Calculated properties

| Compound | Symmetry | Theory | Result |
|---|---|---|---|
| CsRbPuO3 | C2/c | r2SCAN+U | mean Bader basin volume (Cs) 36.5 Å³; mean Bader basin volume (Rb) 30.5 Å³; mean Bader basin volume (Pu) 20.0 Å³; mean Bader basin volume (O) 19.6 Å³ |
| HfPdGa2 | Cmcm | DFT (r2SCAN) | mean Bader basin volume (Hf) 15.0 Å³; mean Bader basin volume (Pd) 19.5 Å³; mean Bader basin volume (Ga) 15.7 Å³ |
| GdTeI | Pmmn | r2SCAN+rVV10 | mean Bader basin volume (Gd) 18.6 Å³; mean Bader basin volume (Te) 46.4 Å³; mean Bader basin volume (I) 50.8 Å³ |
| C14H12BrF3O2 | P2_1 | r2SCAN+rVV10 | mean Bader basin volume (C) 9.1 Å³; mean Bader basin volume (H) 6.4 Å³; mean Bader basin volume (O) 15.9 Å³; mean Bader basin volume (Br) 36.6 Å³; mean Bader basin volume (F) 15.8 Å³ |
| half-Heusler TiRhBi | - | DFT (r2SCAN) | mean Bader basin volume (Ti) 11.8 Å³; mean Bader basin volume (Rh) 22.4 Å³; mean Bader basin volume (Bi) 26.3 Å³ |
| La3Cu3Zn | Cmcm | DFT (r2SCAN) | mean Bader basin volume (La) 25.4 Å³; mean Bader basin volume (Cu) 20.2 Å³; mean Bader basin volume (Zn) 21.5 Å³ |
| TaMo3B2C2 | Amm2 | DFT (r2SCAN) | mean Bader basin volume (Ta) 10.9 Å³; mean Bader basin volume (Mo) 12.1 Å³; mean Bader basin volume (B) 8.3 Å³; mean Bader basin volume (C) 10.2 Å³ |
| Y2ZnAl2 | C2/m | DFT (r2SCAN) | mean Bader basin volume (Y) 18.0 Å³; mean Bader basin volume (Zn) 25.4 Å³; mean Bader basin volume (Al) 25.0 Å³ |
| Ba3TiP3 | Cmce | r2SCAN+rVV10 | mean Bader basin volume (Ba) 29.7 Å³; mean Bader basin volume (Ti) 11.3 Å³; mean Bader basin volume (P) 37.9 Å³ |
| La2PdSn6 | Amm2 | DFT (r2SCAN) | mean Bader basin volume (La) 24.3 Å³; mean Bader basin volume (Pd) 22.5 Å³; mean Bader basin volume (Sn) 29.4 Å³ |
| Ti2W2C3 | C2/m | DFT (r2SCAN) | mean Bader basin volume (Ti) 8.3 Å³; mean Bader basin volume (W) 15.0 Å³; mean Bader basin volume (C) 10.7 Å³ |
| BaSrNi2As4 | Amm2 | DFT (r2SCAN) | mean Bader basin volume (Ba) 24.2 Å³; mean Bader basin volume (Sr) 18.4 Å³; mean Bader basin volume (Ni) 13.9 Å³; mean Bader basin volume (As) 24.1 Å³ |
| Cr6CN3 | P1 | DFT (r2SCAN) | mean Bader basin volume (Cr) 9.5 Å³; mean Bader basin volume (C) 10.7 Å³; mean Bader basin volume (N) 9.9 Å³ |
| Au4Zn2AlSn | R-3m | DFT (r2SCAN) | mean Bader basin volume (Au) 22.7 Å³; mean Bader basin volume (Zn) 12.3 Å³; mean Bader basin volume (Al) 6.5 Å³; mean Bader basin volume (Sn) 21.5 Å³ |
| Cs2LiVF6 | C2/m | r2SCAN+U | mean Bader basin volume (Cs) 34.2 Å³; mean Bader basin volume (Li) 2.9 Å³; mean Bader basin volume (V) 7.6 Å³; mean Bader basin volume (F) 15.6 Å³ |
| Pd13In3 | Amm2 | DFT (r2SCAN) | mean Bader basin volume (Pd) 16.0 Å³; mean Bader basin volume (In) 14.5 Å³ |
| ZrPt5Zn4 | P4/mmm | DFT (r2SCAN) | mean Bader basin volume (Zr) 13.1 Å³; mean Bader basin volume (Pt) 19.2 Å³; mean Bader basin volume (Zn) 10.0 Å³ |
| Ti2Pt2GaBi | I-42d | DFT (r2SCAN) | mean Bader basin volume (Ti) 11.2 Å³; mean Bader basin volume (Pt) 26.4 Å³; mean Bader basin volume (Ga) 15.9 Å³; mean Bader basin volume (Bi) 25.7 Å³ |
| Ge2TeS2 | Cc | r2SCAN+rVV10 | mean Bader basin volume (Ge) 19.6 Å³; mean Bader basin volume (Te) 44.1 Å³; mean Bader basin volume (S) 32.4 Å³ |
| Y3BiS2 | P-3m1 | DFT (r2SCAN) | mean Bader basin volume (Y) 16.2 Å³; mean Bader basin volume (Bi) 40.2 Å³; mean Bader basin volume (S) 28.4 Å³ |
| Rb2Ti(PO4)2 | P-3 | DFT (r2SCAN) | mean Bader basin volume (Rb) 26.0 Å³; mean Bader basin volume (Ti) 6.8 Å³; mean Bader basin volume (P) 2.8 Å³; mean Bader basin volume (O) 16.0 Å³ |
| VWMo2 | Fm-3m | DFT (r2SCAN) | mean Bader basin volume (V) 10.4 Å³; mean Bader basin volume (W) 17.4 Å³; mean Bader basin volume (Mo) 16.3 Å³ |
| Y3InGa | Fmm2 | DFT (r2SCAN) | mean Bader basin volume (Y) 19.0 Å³; mean Bader basin volume (In) 41.0 Å³; mean Bader basin volume (Ga) 36.4 Å³ |
| NbTeSe4 | C2/c | r2SCAN+rVV10 | mean Bader basin volume (Nb) 12.6 Å³; mean Bader basin volume (Te) 33.9 Å³; mean Bader basin volume (Se) 26.1 Å³ |
| Bi2CdPtO6 | R3 | DFT (r2SCAN) | mean Bader basin volume (Bi) 18.7 Å³; mean Bader basin volume (Cd) 14.0 Å³; mean Bader basin volume (Pt) 12.9 Å³; mean Bader basin volume (O) 12.5 Å³ |
| Cs3GdO3 | C2/m | r2SCAN+rVV10 | mean Bader basin volume (Cs) 35.6 Å³; mean Bader basin volume (Gd) 17.9 Å³; mean Bader basin volume (O) 20.2 Å³ |
| Sc3Hf | Pmm2 | DFT (r2SCAN) | mean Bader basin volume (Sc) 17.0 Å³; mean Bader basin volume (Hf) 43.6 Å³ |
| C16H15ClN4O2 | P-1 | r2SCAN+rVV10 | mean Bader basin volume (C) 8.9 Å³; mean Bader basin volume (H) 6.2 Å³; mean Bader basin volume (O) 18.0 Å³; mean Bader basin volume (N) 11.9 Å³; mean Bader basin volume (Cl) 31.4 Å³ |
| K2TiSi3O9 | R3 | DFT (r2SCAN) | mean Bader basin volume (K) 20.6 Å³; mean Bader basin volume (Ti) 6.8 Å³; mean Bader basin volume (Si) 2.8 Å³; mean Bader basin volume (O) 16.8 Å³ |
| FeNi3Rh | Cmcm | DFT (r2SCAN) | mean Bader basin volume (Fe) 10.2 Å³; mean Bader basin volume (Ni) 11.1 Å³; mean Bader basin volume (Rh) 14.9 Å³ |
| HfTiSbAs | P-3m1 | DFT (r2SCAN) | mean Bader basin volume (Hf) 14.8 Å³; mean Bader basin volume (Ti) 11.1 Å³; mean Bader basin volume (Sb) 30.6 Å³; mean Bader basin volume (As) 25.1 Å³ |
| Mg14NiFeO16 | Pmmm | r2SCAN+U | mean Bader basin volume (Mg) 4.5 Å³; mean Bader basin volume (Ni) 8.6 Å³; mean Bader basin volume (Fe) 8.9 Å³; mean Bader basin volume (O) 13.7 Å³ |